We ran r2SCAN (on a learned potential's structures, which DFT didn't relax again where its forces were small, with any size correction from that potential's own relaxations) on scheelite-type lutetium orthovanadate (ion: Cu, by: interstitial, directions: 1) and found that its diffusion barrier of interstitial copper along the most favourable path is 1.352 eV.

We ran r2SCAN (on a learned potential's structures, which DFT didn't relax again where its forces were small, with any size correction from that potential's own relaxations) on Mo₂C (dimolybdenum carbide) (P3̄1m) (ion: Cu, by: interstitial, directions: 1) and found that its diffusion barrier of interstitial copper along the most favourable path is 1.49 eV.

When CoSnB₂O₆ (R3̄) is calculated with r2SCAN+U (on a learned potential's structures, which DFT didn't relax again where its forces were small, with any size correction from that potential's own relaxations), the diffusion barrier of interstitial copper along the most favourable path is 0.534 eV.

We ran r2SCAN (on a learned potential's structures, which DFT didn't relax again where its forces were small, with any size correction from that potential's own relaxations) on VSbO₄ (vanadium antimonate) (I4₁md) and found that its diffusion barrier of interstitial copper along the most favourable path is 0.227 eV.

We ran r2SCAN (on a learned potential's structures, which DFT didn't relax again where its forces were small, with any size correction from that potential's own relaxations) on sinhalite (AlMgBO₄) (ion: Cu, by: interstitial, directions: 1) and found that its diffusion barrier of interstitial copper along the most favourable path is 0.56 eV.

We ran r2SCAN (on a learned potential's structures, which DFT didn't relax again where its forces were small, with any size correction from that potential's own relaxations) on cubic Y2O3 (Ia-3) (ion: Cu, by: interstitial, directions: 1) and found that its diffusion barrier of interstitial copper along the most favourable path is 0.831 eV.

When TbNbO4 (C2/c) is calculated with r2SCAN (on a learned potential's structures, which DFT didn't relax again where its forces were small, with any size correction from that potential's own relaxations), the diffusion barrier of interstitial copper along the most favourable path is 0.925 eV.

When magnesium zinc manganese oxide (Mg₆ZnMnO₈) (P4/mmm) (ion: Cu, by: interstitial, directions: 1) is calculated with r2SCAN (on a learned potential's structures, which DFT didn't relax again where its forces were small, with any size correction from that potential's own relaxations), the diffusion barrier of interstitial copper along the most favourable path is 0.648 eV.

When wadsleyite (magnesium orthosilicate) (Imma) is calculated with r2SCAN (on a learned potential's structures, which DFT didn't relax again where its forces were small, with any size correction from that potential's own relaxations), the diffusion barrier of interstitial copper along the most favourable path is 1.773 eV.

When Ho5Rh2O12 (C2/m) is calculated with r2SCAN (on a learned potential's structures, which DFT didn't relax again where its forces were small, with any size correction from that potential's own relaxations), the diffusion barrier of interstitial copper along the most favourable path is 2.811 eV.

We ran r2SCAN+U (on a learned potential's structures, which DFT didn't relax again where its forces were small, with any size correction from that potential's own relaxations) on calcium titanium oxide (CaTi₅O₁₁) (Pnma) (remark: here with no correction for the supercell's size) and found that its diffusion barrier of interstitial copper along the most favourable path is 0.76 eV.

We ran r2SCAN (on a learned potential's structures, which DFT didn't relax again where its forces were small, with any size correction from that potential's own relaxations) on praseodymium indate perovskite and found that its diffusion barrier of interstitial copper along the most favourable path is 0.322 eV.